Computed values

Cd1 In2 Se4 in #119 by PBE -> density 5.978 g/cm³, mean distance to the nearest neighbour 2.703 Å, lattice constant a 5.738 Å, lattice constant c 11.10 Å, shortest distance from In to another atom 2.662 Å; vs lab value: Cd1 In2 Se4 (tetragonal pseudocubic, P-42m): density = 5.54 g/cm³
Ga2S2Te in I41md, at 2 GPa by PBEsol -> volume 23.8 Å³/atom
Ni1 O6 Sr2 Te1 in #87, -0.5% uniaxial strain along [001] by r²SCAN (remark: not the ground state) -> net moment 0.20 μB/atom
Ge1 N8 Si3 Sn1 Zr1 in #160, +1.2% uniaxial strain along [0001] by r²SCAN -> lattice constant a 5.814 Å, lattice constant c 14.89 Å, density 5.472 g/cm³, mean distance to the nearest neighbour 1.911 Å, shortest distance from Ge to its first shell of neighbours 1.863 Å, longest distance from Ge to its first shell of neighbours 1.863 Å